Q: What does PET-OMat-S (machine-learned potential) give for Ge4S3Te (space group C2/m)?
A: The mean atomic volume is 21.9 Å3/atom.

Task: estimate the r2SCAN result for Ba2CoZnSe6 (space group Fm-3m).
Answer: net magnetic moment μ 0.14 Bohr magnetons per atom

Task: estimate the r2SCAN result for Cu2AlBSe4 (space group I-4).
Answer: electron effective mass 0.16 mₑ

Q: What does PBEsol give for silver aluminum selenide (AgAlSe2) (space group R3m)?
A: The formation energy from the elements is -0.42 eV atom⁻¹.

Task: estimate the r2SCAN+rVV10 result for magnesium gallium oxide (Mg3Ga2O6) (space group R3m) (cell parameters taken from Mg3In2O6) (remark: doubtful).
Answer: harmonic mean of the directional hole effective masses 3.295 mₑ

Task: estimate the r2SCAN result for ruthenium cobalt nickel silicide (RuCoNiSi6) (space group Imm2).
Answer: calculated E_g 0.00 eV

Task: estimate the rSCAN result for SrSiO3 (space group Pm-3m) (-1.5% biaxial strain in the (001) plane) (remark: doubtful).
Answer: harmonic mean of the directional hole effective masses 0.928 mₑ

Q: What does r2SCAN give for RhLi7 (space group Fm-3m) (+2.25% shear strain between [001] and [110])?
A: The density of states within about 0.2 eV of the Fermi energy is 0.374 states/eV per atom, the strain energy E_s is 0.771 meV atom⁻¹ and the τ is 0.495 GPa.

Task: estimate the PBEsol result for the Sc-Hf-Cd compound Sc3HfCd4 (space group P4/mmm).
Answer: lowest ω_opt(Γ) (< 0 if imaginary) 62.53 cm-1

Task: estimate the MGGAC result for the Ru-Pd-Pt compound Ru2Pd3Pt3 (space group C222).
Answer: density of states within about 0.2 eV of the Fermi energy 1.244 states/eV per atom

Q: What does MACE-MPA-0 (machine-learned potential) give for manganese iron boride (MnFe3B4) (space group C2/c)?
A: The compression modulus is 220 GPa.

Q: What does PBEsol give for LaTaN2O (space group Fmmm) ((100) plane strained biaxially by +1.5%)?
A: The mean atomic volume is 13.2 Å3/atom.